{"compound": "gamma-tin difluoride", "space_group": "P41212, no. 92", "method": "DFT (PBEsol)", "ΔE (vs. P212121 phase) [meV atom⁻¹]": -0.14}
{"compound": "Zn2BeSSe2", "space_group": "P3m1, no. 156", "method": "r2SCAN+D3(BJ)", "remark": "doubtful: it includes the strain energy of another functional's geometry", "ΔH_f [eV atom⁻¹]": -0.87}
{"compound": "MoSi2-type ZnTi2", "method": "PET-MAD-S 1.6 (machine-learned potential)", "remark": "doubtful: it relaxed to a cell whose proportions differ from the given one's by over 8%", "arithmetic mean of the Voigt and Reuss shear moduli [GPa]": 48.46, "isotropic Young's modulus in the Voigt–Reuss–Hill (VRH) scheme [GPa]": 126.4, "C11 [GPa]": 151.0, "C12 [GPa]": 77.65, "C13 [GPa]": 98.41, "C33 [GPa]": 120.2}
{"compound": "Hf3Ti3PtAl2", "space_group": "Amm2", "method": "DFT (PBEsol)", "ΔH_f [eV atom⁻¹]": -0.41}
{"compound": "Bi2Tl", "space_group": "P6/mmm, no. 191", "method": "DFT (r2SCAN)", "V/N [Å³ per atom]": 32.2}
{"compound": "alpha-quartz SiO2", "space_group": "P3121", "system": "-0.75% biaxial strain in the (0001) plane", "method": "PET-OMat-S (machine-learned potential)", "strain energy E_s [meV atom⁻¹]": 0.450, "average in-plane normal stress (+ tensile, − compressive) [GPa]": -0.735}
{"compound": "ordered Hf0.25Zr0.75O2", "space_group": "P-4m2, no. 115", "system": "+1.5% biaxial strain in the (100) plane", "method": "DFT (PBE)", "V/N [Å³ per atom]": 11.7}
{"compound": "GeSi5C6", "space_group": "P31m, no. 157", "method": "LAK", "direction-averaged hole mass m_h (harmonic mean) [m₀]": 0.625}
{"compound": "KCs3BrICl2", "space_group": "P4/mmm", "system": "+4.5% shear strain between [001] and [100]", "method": "PET-OMat-S (machine-learned potential)", "strain energy E_s [meV atom⁻¹]": 1.087, "shear stress component [GPa]": 0.163}
{"compound": "Al3Ga2NP4", "space_group": "Cm, no. 8", "system": "-0.5% biaxial strain in the (100) plane", "method": "GFN1-xTB (tight binding)", "strain energy E_s [meV atom⁻¹]": 0.449, "average in-plane normal stress (+ tensile, − compressive) [GPa]": -0.736}
{"compound": "Nb2TaZrN4", "space_group": "Pmm2, no. 25", "method": "DFT (PBE)", "remark": "doubtful: it includes the strain energy of another functional's geometry", "ΔH_f [eV atom⁻¹]": -1.44}
{"compound": "ordered In0.5Ga0.5Se", "system": "isolated sheet, on the lattice of InGaS2", "method": "DFT (r2SCAN)", "m_e* [m₀]": 0.48}
{"compound": "titanium orthosilicate (TiSiO4)", "space_group": "P63mc, no. 186", "method": "LDA+U", "m_e* [m₀]": 3.07}
{"compound": "caustic soda (NaOH)", "space_group": "R3m, no. 160", "system": "+1.5% shear strain between [0001] and [11-20]", "method": "DFT (PBE)", "computed min. direct gap [eV]": 3.517}
{"compound": "niobium(III) nitride (NbN)", "space_group": "P63mc, no. 186", "method": "WC", "average DOS within approximately ±0.2 eV of the Fermi level [states/eV per atom]": 0.291, "avg. Fermi velocity v_F [10⁵ m/s]": 3.228}
{"compound": "Al12NbTa2Ti", "space_group": "Pmmm, no. 47", "method": "PET-MAD-S 1.6 (machine-learned potential)", "ΔH_f [eV atom⁻¹]": -0.42}
{"compound": "barium boride (BaB6)", "space_group": "Pm-3m, no. 221", "system": "+3% biaxial strain in the (111) plane", "method": "revPBE+D3(BJ)", "remark": "without LO-TO splitting", "highest optical phonon frequency at Γ [1/cm]": 1076}
{"compound": "MgZn3O4", "space_group": "I-42m", "system": "+1.5% biaxial strain in the (100) plane, other dimensions held", "method": "DFT (PBE)", "mean nearest-neighbor separation [Å]": 2.013, "min. O–1NN distance [Å]": 2.005, "longest O–X distance (X = first-shell neighbor) [Å]": 2.027}
{"compound": "MoS2", "system": "sheet, +3% uniaxial strain along a shortest lattice vector, other dimensions held", "method": "DFT (PBE)", "mean nearest-neighbor separation [Å]": 2.410, "geometric thickness (center to center of the outermost atoms) [Å]": 3.096, "min. Mo–1NN distance [Å]": 2.410, "longest Mo–X distance (X = first-shell neighbor) [Å]": 2.431}
{"compound": "Sn4CuAu3", "space_group": "P2/m, no. 10", "method": "DFT (PBE)", "ΔH_f [eV atom⁻¹]": -0.14}
{"compound": "ordered Cs0.5Rb0.5Br", "space_group": "R-3m, no. 166", "method": "PET-MAD-S 1.6 (machine-learned potential)", "arithmetic mean of the Voigt and Reuss shear moduli [GPa]": 6.41, "isotropic Young's modulus in the Voigt–Reuss–Hill (VRH) scheme [GPa]": 16.21, "C11 [GPa]": 19.35, "C12 [GPa]": 5.50, "C13 [GPa]": 9.16, "C33 [GPa]": 16.89}
{"compound": "ordered Ge0.7Si0.3", "space_group": "R3m, no. 160", "method": "GFN1-xTB (tight binding)", "min. optical phonon freq. at Γ (imag. as negative) [1/cm]": 43.32}
{"compound": "GePb3C3Sn", "space_group": "Pmm2, no. 25", "system": "-1.5% uniaxial strain along [100]", "method": "DFT (PBEsol)", "computed VBM–CBM gap [eV]": 0.00}
{"compound": "ordered ZnS0.5Se0.25Te0.25", "space_group": "Pmm2, no. 25", "method": "Stillinger-Weber (force field)", "min. optical phonon freq. at Γ (imag. as negative) [1/cm]": 64.29}